MACE-MPA-0+D3(BJ) (machine-learned potential) predicts that AlNbO4 (Cmmm) (+2% biaxial strain in the (100) plane) has an energy difference ΔE with respect to the unstrained lattice of 13.31 meV/atom and an average of the two in-plane principal stresses (tension taken as positive) of 9.734 GPa.
DFT-PBEsol predicts that CsRbCa2As2 (P4mm) has a mean atomic volume of 35.0 Å³/atom.
PET-OMAD-S (machine-learned potential) predicts that ordered AlAs0.5Sb0.5 (R3m, rhombohedral) has a K_0 of 57 GPa.
DFT-PBEsol predicts that Mg2ZrCu (P4/mmm) has a mean atomic volume of 18.3 Å³/atom.
r2SCAN+D3(BJ) gives BiGa2SbSe4Te2 (Cm, monoclinic) a formation energy per atom of -0.34 eV/atom.
DFT-HSE06 predicts that ZrPt3B (Pm-3m) has a mean atomic volume of 15.3 Å³/atom.
DFT-PBEsol gives GaAl2BN4 (I-42m) (at 3 GPa) a low-frequency dielectric constant of 9.4.
SevenNet-0 (machine-learned potential) gives AsCuLa (P-6m2, hexagonal) a K_0 of 83 GPa.
PET-OMat-S (machine-learned potential) gives AuMgZn2 (I-4m2, tetragonal) a K_0 of 79 GPa.
DFT-PBEsol gives KLi2O4V (I-42m, tetragonal) a C33 of 70.01 GPa, a C44 of 27.42 GPa, a Poisson's ratio (Hill) of 0.277, a polycrystalline longitudinal sound velocity of 5.803 km/s, a v_t (polycrystal) of 3.223 km/s and an elastic Debye temperature θ_D of 462.6 K.
DFT-HSE06 predicts that Cs2K2OAt2 (I4/mmm) has a C33 of 15.76 GPa, a C44 of 1.73 GPa and a Poisson's ratio (Hill) of 0.301.
DFT-PBEsol gives Al2La2NiZn3 (P3m1, trigonal) (remark: without LO-TO splitting) a highest-frequency Γ mode without LO–TO splitting of 307 cm⁻¹.